the TeSe(010) surface (space group P2₁2₁2₁, no. 19) (9.9 Å film) was studied in LDA (remark: doubtful: it includes the strain energy of another functional's geometry), where its surface energy equals 0.28 J/m².

Within PBEsol, the InSnI₃(110) surface (space group C2/m, no. 12) (17.2 Å film) is found to have a surface energy of 0.16 J/m².

the LaGa₃(001) surface (space group C2/m, no. 12) (13.9 Å film) was studied in LDA (remark: doubtful: it includes the strain energy of another functional's geometry), where its surface energy equals 1.20 J/m².

the CaLaPd₄Ge₂(11-20) surface (space group P-6m2, no. 187) (4.3 Å film) was studied in HSE06 (remark: doubtful: it includes the strain energy of another functional's geometry), where its surface energy equals 0.93 J/m².

Within PBEsol, the (100) surface of TaCo4Al3 (space group I4/mmm) (8.2 Å film) is found to have a surface energy of 2.26 J/m².

Within vdW-DF3-opt2, the In₂AlSb₃(010) surface (space group Imm2, no. 44) (13.5 Å film) (remark: doubtful: it includes the strain energy of another functional's geometry) is found to have a surface energy of 0.50 J/m².

Within MACE-MPA-0 (machine-learned potential), the FePd₃Au(001) surface (space group C2/c, no. 15) (4.5 Å film) is found to have a surface energy of 1.20 J/m².

the MnCu₂Zn₆(100) surface (space group C2/m, no. 12) (10.5 Å film) was studied in MACE-MPA-0 (machine-learned potential) (remark: not the ground state), where its surface energy equals 1.02 J/m².

The (100) surface of AgAl (space group P4/nmm) (7.1 Å film) was studied in PBEsol, where its surface energy equals 1.15 J/m².

the Zr₂Pd₂AlSb(110) surface (space group I-42d, no. 122) (6.6 Å film) was studied in HISS+SOC (remark: doubtful: it includes the strain energy of another functional's geometry), where its surface energy equals 1.89 J/m².

Within HSE06, the LaYNi₄Sn₂(11-20) surface (space group P-6m2, no. 187) (6.5 Å film) (remark: doubtful: it includes the strain energy of another functional's geometry) is found to have a surface energy of 1.38 J/m².

Within MEAM (force field), the MnFe₂Co₂(001) surface (space group Fmmm, no. 69) (9.9 Å film) is found to have a surface energy of 2.14 J/m².

the Ti₂Si(10-10) surface (space group P6₃/mmc, no. 194) (7.6 Å film) was studied in r2SCAN, where its surface energy equals 2.45 J/m².

Within HISS, the CdHgS₂(110) surface (space group I-42d, no. 122) (4.1 Å film) (remark: doubtful: it includes the strain energy of another functional's geometry) is found to have a surface energy of 0.27 J/m².

the InNiGe(110) surface (space group F-43m, no. 216) (10.4 Å film) was studied in rVV10 (remark: doubtful: it includes the strain energy of another functional's geometry), where its surface energy equals 0.92 J/m².

the Sc₅C(11-20) surface (space group R-3m, no. 166) (8.1 Å film) was studied in MACE-MPA-0 (machine-learned potential), where its surface energy equals 1.40 J/m².